First-principles data

1. gaseous Zr2F8 in the saturated vapor over solid ZrF4, framework structure, space group P42/m, 8 formula units per primitive cell: PBE0-D4//rev-vdW-DF2 (remark: the same calculation in rev-vdW-DF2 missed its lab check on differences between like compounds; melting and decomposition are ignored) mole fraction at the temperature giving a vapor pressure of 1 Torr 0.00059
2. diffusion of the Si self-interstitial along the coincidence interface of B20 CoSi(001) with Ta-terminated WC-type TaN(0001), 8:21 coincidence cell, rotation angle 0°, TaN strained by -0.5% and -1.5%: RPBE (remark: the same calculation in r2SCAN missed its lab check; an idealized interface; a path might leave an antisite behind; not relaxed in its magnetic state; the defect's lowest form includes an antisite, and might come apart; the interface was relaxed in a higher electronic state) minimum migration barrier over directions, relative to the bulk value 1.24 eV, migration barrier in the easiest direction minus the bulk's, plus the segregation energy -2.89 eV
3. O adatom on the bare α-Al₂O₃(0001) surface, coverage of 0.73 nm⁻²: r²SCAN+rVV10 shortest O_ads–Al_surf bond distance 1.77 Å, shortest O(ads)–O(surf) bond 1.53 Å
4. AlI₂ on the mixed aluminum/nickel-terminated NiAl (110) surface: RPBE//rev-vdW-DF2 (remark: the same calculation in rev-vdW-DF2 missed its lab check; some starts fell apart, so it may be short-lived) formation energy relative to Al(s), HI(g) and H₂(g) -2.68 eV
5. 4H-SiC in P63mc, Cu on Si's site, on the hexagonal site of Si, net spin 2 μB at charge -1 and 1 μB at charge -2: r2SCAN (remark: such barriers missed their lab check, and real ones can be far lower) Marcus barrier for conduction-band electron capture by the -1 charge state 0.52 eV, Marcus activation energy for hole capture by the defect in charge state -2 1.93 eV
6. the aqueous cleavage of the Si-H bond of Si(OSiH3)3-H (a cluster model of silicon's native oxide) by water, 3 further explicit waters, in pure water, associative path: B3LYP-D4/C-PCM (remark: this method missed its lab check) ΔG(lower → upper point) at T = 25 °C using the barrier-determining pair from ωB97M-V 122.4 kJ/mol
7. the gas-phase reaction Sc(hmds)3 → Sc(hmds)2 + hmds, hmds: bis(trimethylsilyl)amido: ωB97M-V//PBE0-D3(BJ) (remark: not checked against measurements) bond dissociation enthalpy (BDE) at 298 K 479.3 kJ/mol, Gibbs free energy of reaction at 298 K and 1 bar 403 kJ/mol, Gibbs free energy of reaction at 500 K and 1 bar 351 kJ/mol, Gibbs free energy of reaction at 700 K and 1 bar 300 kJ/mol
8. Ti_5 on bare Si(100)-p(2×2) featuring buckled surface dimers, no passivation, most stable configuration found, no reaction with the surface: PBEsol (remark: the same calculation in r2SCAN+rVV10 missed its lab check; an atom lies within the surface; a larger cell may hold a lower, longer shape; rests on an intact structure that is metastable against reacting with the surface; the flat form isn't level) per-atom dissociation energy of the supported cluster into isolated adatoms -0.13 eV, formation energy per atom relative to the bulk metal -0.03 eV, per-atom atomization energy of the supported cluster, to free atoms and the bare surface 5.85 eV, E_3 + E_2 − E_N (adsorbed clusters, N the total number of atoms) 1.01 eV
9. (111) face of TiN with a full O adlayer, one-third H-capped, occupying the positions of the missing next N layer, Hf atom (bonded to 4 I, and to O of the surface) of intact adsorbed HfI4, surface coverage 1.08 nm⁻²: RPBE ΔSCF on r²SCAN+rVV10 geometries (remark: not checked against measurements; an idealized termination; less sure for a transition metal in a compound) Hf 4f7/2 CLS relative to Hf coordinated to 4 I in an isolated HfI₄ molecule, with the pre-adsorption surface work function added -3.15 eV
10. beta-Si3N4 in P63/m, Ti on Si's site next to a vacancy of N, charge -2, spin 1/2, on the N site with 3 Si at a mean 1.74 Å, about Cs symmetry: HSE06 combined contribution of all nitrogen atoms to the net spin magnetisation 0.08 electrons, combined contribution of all silicon atoms to the net spin magnetisation 0.09 electrons, combined contribution of all titanium atoms to the net spin magnetisation 0.83 electrons
11. InGaZnO₄ with an amorphous structure, O atom (bonded to 2 In and 2 Zn at 1.95 to 2.21 Å), pristine, quenched model 3: r²SCAN with semicore states (remark: such values missed their lab check; a learned potential made the glass) NQCC C_Q for ¹⁷O -3.33 MHz
12. the gas-phase dissociation FCO⁻ (much stretched) → CF⁻ + O: ωB97M-V//ωB97X-D3(BJ) (remark: not checked against measurements) 0 K dissociation energy 8.79 eV
13. (101) surface of α-cristobalite SiO₂ with 4.9 F/nm², top Si atom (originally bonded to 3 O and 1 F) carrying 1 acac (the surface has 1 F fewer), A = 1.63 nm² per surface cell: r²SCAN+rVV10 Bader charge of the Si atom 3.37 e, summed ligand Bader charge -0.80 e, displacement of the Si atom toward the vacuum 0.20 Å, shortest Si–surface bond length 1.64 Å, number of remaining Si–surface bonds 3
14. gas-phase dissociation GeCl2(OMe)⁺ → GeCl(OMe) + Cl⁺: ωB97M-V//ωB97X-D3(BJ) (remark: not checked against measurements) 0 K dissociation energy 6.74 eV
15. gas-phase dissociation Sn(CH2tBu)Cl3 → Sn(CH2tBu)Cl2 + Cl: ωB97M-V//ωB97X-D3(BJ) (remark: not checked against measurements) bond dissociation energy (BDE) at 0 K 3.77 eV
16. clean copper (100) surface, (dimethylamino)trimethylsilane adsorbed, slab cell with a surface area of 1.01 nm²: RPBE//r²SCAN+rVV10 (remark: not checked against measurements) non-dissociative adsorption energy (negative if bound) 0.67 eV
17. interstitial H₂ in an amorphous In–Ga–Zn oxide with atomic ratio In:Ga:Zn = 2:2:1, average over void-adjacent sites, E_F = E_C, referenced to gas-phase H₂: HSE06 (remark: a learned potential made the glass; not checked against measurements) E_f(intact H₂, q = 0) 0.21 eV
18. reaction Cu(CH₃C(O)CHC(CH₂)O)* → Cu* + CH₃C(O)CHC(CH₂)O* on Al-terminated θ-CuAl₂(001): harmonic transition-state theory on r²SCAN+rVV10//rev-vdW-DF2 (remark: the same calculation in rev-vdW-DF2 missed its lab check on barriers; the surface itself rearranges) common logarithm of the rate constant of the back reaction in s⁻¹ per site, at 300 °C and unit coverages 2.7
19. dissociation of CHCl₂Br into CHClBr and Cl in the gas phase: CCSD(T)//ωB97X-D3(BJ) (remark: not checked against measurements) bond dissociation energy (BDE) at 0 K 3.14 eV
20. gas-phase reaction WO2I2 → WO2I + I: PBE0-D3(BJ) (remark: not checked against measurements) ΔH_298K of reaction 311.1 kJ/mol, entropy change on reaction at a temperature of 298 K and a pressure of 1 bar 148 J/(mol K)
21. gaseous GaCl(OiPr)2: PBE0-D3(BJ) Ga-Cl bond length (central atom to ligand) 2.120 Å, Ga-O bond length (central atom to ligand) 1.755 Å, IAO charge on the central Ga 1.08 e, net Bader charge on the Ga center 1.79 e
22. clean ruthenium (0001) surface, reaction Ru(tmm)(CO)3 → Ru(tmm)(CO)2* + CO* (Ru(tmm)(CO)3 = tricarbonyl(trimethylenemethane)ruthenium) at a full inhibitor layer of benzaldehyde (bound by benzaldehyde → C7H5O* + ½ H2; 2.5 per nm²), slab cell with a surface area of 1.57 nm²: optB88-vdW//r²SCAN+rVV10 (remark: not checked against measurements; from a constrained structure, not a true saddle; other bonds change too; the inhibitors move aside, over an unknown barrier; the top may be a constrained point on the way into the layer) TS energy relative to separated reactants 1.91 eV, shift of the transition-state energy by the inhibitor, inhibited less uninhibited surface, each at its best site 5.06 eV
23. gas-phase DI channel e⁻ + InFI → 2e⁻ + InI⁺ + F: PBE0-D3(BJ)//ωB97X-D3(BJ) (remark: not checked against measurements) thermochemical threshold E_th(0 K) 11.55 eV
24. Ni at the Σ3 (111)[1-10] symmetric tilt grain boundary of bcc Mo, area per solute atom of 0.69 nm²: PBEsol (remark: the same calculation in r2SCAN missed its lab check) solute binding energy at the most stable site relative to a substitutional site in bulk Mo, negative if bound -1.49 eV